Simulation summary

Formula, Symmetry, Case, Functional, Remark, Result
ZnRuP2, "R3m, no. 160", "ε_biax = +2.4% in the (0001) plane, all other strains zero", PET-OMat-S (machine-learned potential), -, strain energy Es 14.21 meV per atom; avg. in-plane stress (+ = tension) 4.724 GPa
ordered AuBr0.5I0.5, "Amm2, no. 38", "(010) biaxial strain, ε = +2%", PBE+D3(BJ), doubtful, strain energy Es 7.046 meV per atom
GaIn5N6, "P3m1, no. 156", "[0001] axis strained by +2.4%, remaining dimensions unchanged", SevenNet-0 (machine-learned potential), -, strain energy Es 5.665 meV per atom; uniaxial normal stress (compression negative) 4.894 GPa
NbP, "P-6m2, no. 187", "(0001) biaxial strain, ε = -0.75%", PET-MAD-S 1.6 (machine-learned potential), -, strain energy Es 1.548 meV per atom; avg. in-plane stress (+ = tension) -2.095 GPa
Hf4WC5, "R-3m, no. 166", uniaxially strained by +2.4% along [0001], PET-MAD-S 1.6 (machine-learned potential), -, strain energy Es 7.608 meV per atom; uniaxial normal stress (compression negative) 8.576 GPa
CaBe2CS, "P3m1, no. 156", "ε_biax = +3.6% in the (0001) plane, all other strains zero", GGA-PBE, -, strain energy Es 22.39 meV per atom; avg. in-plane stress (+ = tension) 7.152 GPa
ordered Ge0.5625Si0.4375, "Pm, no. 6", "ε_biax = +2.4% in the (100) plane, all other strains zero", GGA-PBEsol, doubtful, strain energy Es 14.63 meV per atom
BN, P63/mmc, +2% biaxial strain in the (0001) plane, GFN1-xTB (tight binding), -, strain energy Es 23.43 meV per atom; avg. in-plane stress (+ = tension) 19.56 GPa
Ni3Sn2Sb2, "Cm, no. 8", "(001) biaxial strain, ε = -1.6%", PET-OMat-S (machine-learned potential), -, strain energy Es 4.425 meV per atom; avg. in-plane stress (+ = tension) -2.456 GPa
51R-SiC, R3m, +4.5% biaxial strain in the (0001) plane, Tersoff (force field), -, strain energy Es 70.12 meV per atom; avg. in-plane stress (+ = tension) 22.61 GPa
BaPbZr2O6, Pmm2, +1.5% uniaxial strain along [001], vdW-DF, -, strain energy Es 1.332 meV per atom; uniaxial normal stress (compression negative) 1.679 GPa
anatase TiO2, I41/amd, +1.5% biaxial strain in the (001) plane, rigid-ion Morse (force field), -, strain energy Es 4.809 meV per atom; avg. in-plane stress (+ = tension) 4.444 GPa
CuAu-ordered Ga2AsSb, P-4m2, "+2.4% biaxial strain in the (001) plane, other dimensions held", r²SCAN, -, strain energy Es 12.27 meV per atom; avg. in-plane stress (+ = tension) 2.972 GPa
Y3TaO7, C2221, "+3% biaxial strain in the (001) plane, other dimensions held", MACE-MPA-0 (machine-learned potential), -, strain energy Es 20.28 meV per atom; avg. in-plane stress (+ = tension) 7.420 GPa
GeSiO4, C2, -4.5% uniaxial strain along [001], rigid-ion Morse (force field), -, strain energy Es 4.384 meV per atom; uniaxial normal stress (compression negative) -2.076 GPa
ordered Ga0.5Al0.5N, "R3m, no. 160", uniaxially strained by +0.75% along [11-20], GGA-PBEsol, -, strain energy Es 0.550 meV per atom; uniaxial normal stress (compression negative) 2.205 GPa